## monoclinic Ti4Si3Ge [P2/m]
DFT (LDA) results
DOS near EF (about ±0.2 eV): 0.492 states/eV per atom

## Ta3Nb3Si4 [Amm2]
DFT-PBEsol results
DOS near EF (about ±0.2 eV): 0.636 states/eV per atom

## orthorhombic TaHfGeO6 [Imm2]
DFT (r2SCAN) results
DOS near EF (about ±0.2 eV): 0.092 states/eV per atom

## trigonal MoCrC [P3m1], keeping the HfMoC lattice
MS2 results
remark: doubtful
DOS near EF (about ±0.2 eV): 0.837 states/eV per atom
⟨vF⟩: 2.208 10⁵ m/s
electron spin polarization in an energy window around EF: 29.90 %
maximum spin magnetic moment on a single atom: 2.262 μ_B

## SrTiO2 [R3m], on the lattice of SrZrO2
DFT-PBEsol results
DOS near EF (about ±0.2 eV): 0.695 states/eV per atom
⟨vF⟩: 1.676 10⁵ m/s

## tetragonal Pb2Ti2Ca [P4/nmm]
DFT-PBE results
DOS near EF (about ±0.2 eV): 1.667 states/eV per atom

## trigonal Si2CGe [P3m1]
DFT-PBEsol results
DOS near EF (about ±0.2 eV): 0.162 states/eV per atom
⟨vF⟩: 4.723 10⁵ m/s

## BaPdZnAs2 [C2/m]
DFT (r2SCAN) results
DOS near EF (about ±0.2 eV): 0.438 states/eV per atom

## tetragonal Zr3HfC4 [P4/mmm], (001) biaxial strain, ε = +1%
PW91 results
DOS near EF (about ±0.2 eV): 0.145 states/eV per atom

## rhombohedral SbGaSeTe2 [R3m]
PBEsol+D3(BJ) results
DOS near EF (about ±0.2 eV): 0.189 states/eV per atom

## body-centered cubic tantalum, uniaxial strain ∥ [110]: +2.4%
BLYP results
DOS near EF (about ±0.2 eV): 1.462 states/eV per atom
⟨vF⟩: 5.582 10⁵ m/s
E_strained − E_unstrained: 4.979 meV/atom
axial stress under uniaxial loading (tensile positive): 3.327 GPa

## monoclinic PdTiZr2Si4 [Pm], uniaxial strain ∥ [001]: +3%
DFT-PBEsol results
DOS near EF (about ±0.2 eV): 0.417 states/eV per atom
E_strained − E_unstrained: 3.859 meV/atom
axial stress under uniaxial loading (tensile positive): 2.504 GPa